First-principles data

At the r²SCAN+rVV10 level, MgTe2Zn (R3m) shows a cell volume per atom of 30.7 Å³/atom.
At the DFT (r2SCAN) level, Cu2IrO3 (C2/m) shows a cell volume per atom of 11.8 Å³/atom.
According to HSE06+D3, Bi4GeS7 (P-3m1) has a cell volume per atom of 23.8 Å³/atom.
At the DFT (r2SCAN) level, BiCrO4Pb (P42/m) shows a cell volume per atom of 15.7 Å³/atom.
According to HSE06+D3, BGaHgS4 (I-4) has a cell volume per atom of 18.6 Å³/atom.
At the r²SCAN+rVV10 level, S6Ta3Ti (P6322) shows a cell volume per atom of 17.8 Å³/atom.
At the r²SCAN+rVV10 level, AgBOS (P21) shows a cell volume per atom of 15.7 Å³/atom.
According to DFT (r2SCAN), Ag3Ba4Si20 (P-43n) has a cell volume per atom of 21.1 Å³/atom.
According to DFT (r2SCAN), Al25Co21Cu6Ge2 (R-3m) has a cell volume per atom of 11.8 Å³/atom.
According to DFT (r2SCAN), O13Rb4W4 (P4/mmm) has a cell volume per atom of 13.7 Å³/atom.
According to DFT (r2SCAN), C3Mo2W2 (Pmn21) has a cell volume per atom of 11.3 Å³/atom.
At the r²SCAN+rVV10 level, NiCo2Ta3Te6 (P31m) shows a cell volume per atom of 23.8 Å³/atom.